First-principles data

crystal & system & functional & remark & EB(Ir 4f7/2) (EF = 0, calibrated to one experimental line) [eV] & Ir 4f7/2 binding energy shift relative to the substrate peak [eV] \\
\hline
bare Ir(111) slab & surface Ir atom (bonded to 9 Ir, and to C and Al of the adsorbate; 0.2 Å above the adsorbate-free surface's top heavy atom) beside intact adsorbed AlMe2Cl, adsorbed at a surface density of 0.98 × 10¹⁴ per cm² & RPBE ΔSCF on r2SCAN+rVV10 geometries & its lab check passed, but had no case like this; partly dissociated, with a bond stretched by over 18% & 60.54 & -0.27 \\